RbSiH in P21/m | HSE06 | theoretical least direct gap 1.43 eV | theoretical band gap with spin-orbit coupling 1.32 eV